Simulation summary

- B2 MnPd (#221), neutral Mn-site vacancy (VMn), 32-atom host supercell: DFT (r2SCAN) avg. 1NN radial relaxation around the defect (+ outward, − inward) -0.059 angstrom, greatest distance moved by any host atom 0.059 angstrom
- Cu3 Ga1 In2 Se6 (#115), neutral In-on-Cu antisite (InCu) (site 2 of 2), 24-atom host supercell: DFT (PBEsol) avg. 1NN radial relaxation around the defect (+ outward, − inward) 0.325 angstrom, greatest distance moved by any host atom 0.342 angstrom
- O9 Pb3 Sn1 Ti2 (#1), neutral Pb-site vacancy (VPb) (3-fold site), 45-atom host supercell: DFT (r2SCAN) avg. 1NN radial relaxation around the defect (+ outward, − inward) 0.140 angstrom, greatest distance moved by any host atom 0.472 angstrom
- Ga1 In3 Se3 Te1 (#156), neutral Se-site vacancy (VSe) (site 3 of 3), 32-atom host supercell: PBE+D3(BJ) avg. 1NN radial relaxation around the defect (+ outward, − inward) -0.283 angstrom, greatest distance moved by any host atom 0.285 angstrom
- Al4 Cu1 Ni1 W2 (#123), neutral Ni-on-Cu antisite (NiCu), 32-atom host supercell: DFT (PBEsol) avg. 1NN radial relaxation around the defect (+ outward, − inward) -0.006 angstrom, greatest distance moved by any host atom 0.019 angstrom
- Bi2 Mg2 Yb1 (#164), neutral Mg-site vacancy (VMg), (0001)-oriented, in-plane biaxial strain of -1.2%, supercell size 30 atoms: DFT (PBE) avg. 1NN radial relaxation around the defect (+ outward, − inward) -0.106 angstrom, greatest distance moved by any host atom 0.179 angstrom
- Ni1 S1 (#131), neutral S-site vacancy (VS), 32-atom host supercell: DFT (PBEsol) avg. 1NN radial relaxation around the defect (+ outward, − inward) -0.046 angstrom, greatest distance moved by any host atom 0.066 angstrom
- Al5 Ta3 (#123), neutral Ta-site vacancy (VTa) (site 1 of 3), 32-atom host supercell: DFT (r2SCAN) avg. 1NN radial relaxation around the defect (+ outward, − inward) -0.017 angstrom, greatest distance moved by any host atom 0.073 angstrom
- γ-Ge3N4, neutral Ge-site vacancy (VGe) (4-fold site), 28-atom host supercell: DFT (PBEsol) avg. 1NN radial relaxation around the defect (+ outward, − inward) 0.274 angstrom, greatest distance moved by any host atom 0.284 angstrom
- Mo1 S8 W3 (#187), neutral Mo-on-W antisite (MoW) (site 2 of 2), 48-atom host supercell: r2SCAN+D3(BJ) avg. 1NN radial relaxation around the defect (+ outward, − inward) 0.001 angstrom, greatest distance moved by any host atom 0.007 angstrom
- Cl2 Li5 P1 (#10), neutral Li-site vacancy (VLi) (site 1 of 5), 32-atom host supercell: DFT (PBE) avg. 1NN radial relaxation around the defect (+ outward, − inward) -0.101 angstrom, greatest distance moved by any host atom 0.344 angstrom
- O4 Si1 Ti1 (#30), neutral O-site vacancy (VO) (next to 1 Si and 2 Ti), 24-atom host supercell: DFT (PBE) avg. 1NN radial relaxation around the defect (+ outward, − inward) -0.031 angstrom, greatest distance moved by any host atom 0.081 angstrom
- Li2TaNbO6 (R3), neutral Li vacancy (site 2 of 2), 40-atom cell: DFT (PBEsol) avg. 1NN radial relaxation around the defect (+ outward, − inward) 0.084 angstrom, greatest distance moved by any host atom 0.143 angstrom
- TiZrN2 (R-3m), neutral Ti vacancy, 28-atom cell: DFT (PBE) avg. 1NN radial relaxation around the defect (+ outward, − inward) 0.111 angstrom, greatest distance moved by any host atom 0.121 angstrom
- Al4 As1 P3 (#160), neutral P-site vacancy (VP) (site 2 of 3), 32-atom host supercell: DFT (PBE) avg. 1NN radial relaxation around the defect (+ outward, − inward) -0.127 angstrom, greatest distance moved by any host atom 0.356 angstrom
- Ge1 N8 Si5 (#6), neutral Si-on-N antisite (SiN) (site 8 of 8), 28-atom host supercell: DFT (r2SCAN) avg. 1NN radial relaxation around the defect (+ outward, − inward) 0.263 angstrom, greatest distance moved by any host atom 0.462 angstrom
- Al2 As5 Ga5 P2 (#8), neutral Ga-site vacancy (VGa) (site 5 of 5), 42-atom host supercell: DFT (PBE) avg. 1NN radial relaxation around the defect (+ outward, − inward) -0.077 angstrom, greatest distance moved by any host atom 0.273 angstrom
- corundum-type Ti2O3 (#167), neutral O-site vacancy (VO), 40-atom host supercell: DFT (PBE) avg. 1NN radial relaxation around the defect (+ outward, − inward) 0.006 angstrom, greatest distance moved by any host atom 0.077 angstrom
- Ir1 O4 Ti1 (#65), neutral O-site vacancy (VO) (next to 2 Ir and 1 Ti), 24-atom host supercell: DFT (PBE) avg. 1NN radial relaxation around the defect (+ outward, − inward) -0.034 angstrom, greatest distance moved by any host atom 0.090 angstrom
- C3 Hf2 N1 Zr2 (#166), neutral N-site vacancy (VN), 32-atom host supercell: DFT (PBEsol) avg. 1NN radial relaxation around the defect (+ outward, − inward) 0.051 angstrom, greatest distance moved by any host atom 0.052 angstrom
- Cu6 Pt1 Rh1 (#187), neutral Pt-on-Cu antisite (PtCu) (site 1 of 2), 24-atom host supercell: DFT (PBEsol) avg. 1NN radial relaxation around the defect (+ outward, − inward) 0.030 angstrom, greatest distance moved by any host atom 0.072 angstrom
- rhombohedral LaAlO3 (#167), neutral O-site vacancy (VO), 40-atom host supercell: DFT (PBE) avg. 1NN radial relaxation around the defect (+ outward, − inward) 0.011 angstrom, greatest distance moved by any host atom 0.055 angstrom
- C15 MgCu2, neutral Cu-site vacancy (VCu), 24-atom host supercell: DFT (r2SCAN) avg. 1NN radial relaxation around the defect (+ outward, − inward) -0.043 angstrom, greatest distance moved by any host atom 0.043 angstrom
- HgCdSTe (P-4m2), neutral Te vacancy (next to 4 Hg), 32-atom cell: DFT (r2SCAN) avg. 1NN radial relaxation around the defect (+ outward, − inward) -0.406 angstrom, greatest distance moved by any host atom 2.837 angstrom